First-principles data

At the rev-vdW-DF2 level, adsorbed Al(CH$_{3}$)$_{3}$ on Mo(110) with preadsorbed Cl at 8.0 atoms/nm² (1.12 nm² cell) (remark: a rough estimate, and no saddle; the path's top lies elsewhere) shows an E$_{pen}$ through the adlayer (relative to the gas phase) of 0.31 eV.
At the r2SCAN+rVV10//rev-vdW-DF2 level, H$_{2}$ adsorbed on ethylbenzene-precovered Ru(10$\bar{1}$5) (2.4 PhEt/nm²) (1.69 nm² cell, PhEt: ethylbenzene) (remark: a rough estimate, and no saddle) shows an E$_{pen}$ through the adlayer (relative to the gas phase) of 0.30 eV.